DFT results

| formula | symmetry | case | functional | remark | result |
|---|---|---|---|---|---|
| GaVO4 | C2/m | V on Ga's site | r²SCAN with HSE06 band edges | - | unpaired electrons (charge +2) 0.00; unpaired electrons (charge +1) 1; unpaired electrons (charge 0) 2; unpaired electrons (charge -1) 3 |
| Ca6Bi2AsP | P21/c | C on As's site | r²SCAN+rVV10 with HSE06 band edges | - | unpaired electrons (charge +1) 2; unpaired electrons (charge 0) 1; unpaired electrons (charge -1) 0.00 |
| wurtzite GaSb | - | missing Ga atom (VGa) | r²SCAN+rVV10 with HSE06 band edges | - | unpaired electrons (charge -1) 0.00; unpaired electrons (charge -2) 1; unpaired electrons (charge -3) 0.00 |
| Al3GaN4 | P-43m, cubic | Mg-for-Ga substitution (MgGa) | r²SCAN with HSE06 band edges | further charges may be stable | unpaired electrons (charge 0) 1; unpaired electrons (charge -1) 0.00 |
| B6F2O11Sr3 | P21, monoclinic | S-for-F substitution (SF), 2a position with (x, y, z) = (0.37, 0.92, 0.39) | r²SCAN with HSE06 band edges | - | unpaired electrons (charge +3) 0.00; unpaired electrons (charge +2) 1; unpaired electrons (charge +1) 0.00; unpaired electrons (charge 0) 1; unpaired electrons (charge -1) 0.00 |
| BaF2O5TeW | P21/c, monoclinic | missing F atom (VF), 4e site (0.42, 0.03, 0.6) | r²SCAN with HSE06 band edges | further charges may be stable | unpaired electrons (charge +1) 0.00; unpaired electrons (charge 0) 1 |
| Ba5N6Si2 | P212121, orthorhombic | La-for-Ba substitution (LaBa), 4a position with (x, y, z) = (0.09, 0.63, 0.01) | r²SCAN with HSE06 band edges | further charges may be stable | unpaired electrons (charge +1) 0.00; unpaired electrons (charge 0) 1 |
| δ-B3BiO6 | - | Cl-for-O substitution (ClO), 4a position with (x, y, z) = (0.21, 0.31, 0.54) | r²SCAN with HSE06 band edges | further charges may be stable | unpaired electrons (charge +1) 0.00; unpaired electrons (charge 0) 1 |
| K2NiF4-type Ca2GeO4 | I4/mmm, tetragonal | Li-for-Ca substitution (LiCa) | r²SCAN with HSE06 band edges | - | unpaired electrons (charge +1) 0.00; unpaired electrons (charge 0) 1; unpaired electrons (charge -1) 0.00 |
| GeO14Ti3Y4 | R-3m, rhombohedral | vanadium-for-Ti substitution | r²SCAN with HSE06 band edges | - | unpaired electrons (charge +1) 0.00; unpaired electrons (charge 0) 1; unpaired electrons (charge -1) 2 |
| BiCuS2 | Pnma, orthorhombic | Ni-for-Cu substitution (NiCu) | r²SCAN+rVV10 with HSE06 band edges | - | unpaired electrons (charge +1) 2; unpaired electrons (charge 0) 1; unpaired electrons (charge -1) 0.00 |
| Li2HfF6 | P-31m | Li vacancy | r²SCAN with HSE06 band edges | - | unpaired electrons (charge +1) 0.00; unpaired electrons (charge 0) 1; unpaired electrons (charge -1) 0.00 |